Simulation summary

* hexagonal MnNi6Ge4Si2 (space group No. 191): DFT (r2SCAN) average volume per atom 12.6 Å³ per atom
* tetragonal CsAuCl3 (space group No. 114): r2SCAN+rVV10 mass density 4.24 g/cm^3, energy relative to competing phases 71 meV atom⁻¹, atomization energy per atom 2.95 eV per atom
* Pt3Ge (space group I4/mcm): DFT (r2SCAN) mass density 17.88 g/cm^3, energy relative to competing phases 13 meV atom⁻¹, atomization energy per atom 5.54 eV per atom, density of states at the Fermi level 0.17 per eV per atom
* orthorhombic NaZrNSe (space group No. 59): DFT (r2SCAN) net spin moment 0.00 μ_B/atom
* KScBr4 (space group Pmmn): DFT (r2SCAN) calculated direct gap Eg^dir 2.79 eV
* monoclinic BaAs2 (space group No. 15): hybrid DFT (HSE06) calculated direct gap Eg^dir 1.16 eV
* tetragonal GaV2O4 (space group No. 109): a study of an altermagnet's splitting in HSE06 (with r2SCAN+U's k-mesh correction) HSE06 mean altermagnetic band splitting 0.084 eV
* trigonal NiZr4S8 (space group No. 156): DFT (r2SCAN) calculated bandgap 0.64 eV
* Cr2OCl2 (space group Fddd): hybrid DFT (HSE06) calculated bandgap 3.99 eV
* monoclinic HgZn2Cl6 (space group No. 12): an optimally tuned hybrid (PBE-based) optimally tuned short-range exact-exchange fraction 42.1 %, quadratic spread of the Wannier function used to tune the functional 1.29 Å²
* monoclinic Mn2RuBr7 (space group No. 12), double counting: following, kelvin: 600: PBEsol+DMFT at 600 K, paramagnetic paramagnetic bandgap Eg calculated with DMFT 0.7 eV, largest persistent on-site moment along one axis in the paramagnetic DMFT solution 4.9 μB, max. local √⟨m_z²⟩ (DMFT) 4.86 μB
* TlTaO3 (space group Fd-3m): PET-MAD corrected by r2SCAN, by heating in classical dynamics first structural phase transition temperature (change in average-structure symmetry, MD with a DFT-corrected MLIP) 112 K
* orthorhombic Ti2ZnB2 (space group No. 65): DFT (r2SCAN) net spin moment 0.00 μ_B/atom
* CoFe3Sc2O8 (space group Imm2): r2SCAN+U E_form -2.38 eV per atom
* monoclinic Sr3Tc2O5(OH)4 (space group No. 5): r2SCAN+rVV10 mass density 5.25 g/cm^3, energy relative to competing phases 77 meV atom⁻¹, atomization energy per atom 5.06 eV per atom
* KGeH3 (space group Pnma): DFT (r2SCAN) mass density 2.30 g/cm^3, energy relative to competing phases -31 meV atom⁻¹, atomization energy per atom 2.53 eV per atom
* orthorhombic CeTc4P2 (space group No. 65): DFT (PBE) average volume per atom 15.9 Å³ per atom
* orthorhombic Na2BaZnAs2 (space group No. 26): hybrid DFT (HSE06) calculated direct gap Eg^dir 0.41 eV
* Li3V5O8 (space group R-3m): DFT (r2SCAN) (remark: the magnetic order is undecided) highest magnetic moment on any atom 1.80 μB, saturation magnetization 0.13 T, magnitude of the spin polarization at the Fermi level 11 %, energy gain of the FM state over the most stable alternative spin configuration -205 meV per magnetic atom
* tetragonal Ta2Os (space group No. 140): DFT (r2SCAN) average volume per atom 17.5 Å³ per atom
* hexagonal UPtAs (space group No. 194): DFT (r2SCAN) mass density 13.39 g/cm^3, atomization energy per atom 5.68 eV per atom
* hexagonal Pb3Bi2Si3O12 (space group No. 176): hybrid DFT (HSE06) Eg^HSE06 4.22 eV
* tetragonal TiCo2Si2 (space group No. 139): DFT (r2SCAN) net spin moment 0.00 μ_B/atom
* double perovskite Sr2FeSbO6 (space group No. 14): DFT (PBE) highest magnetic moment on any atom 3.71 μB, saturation magnetization 0.00 T, energy gain of the FM state over the most stable alternative spin configuration -96 meV per magnetic atom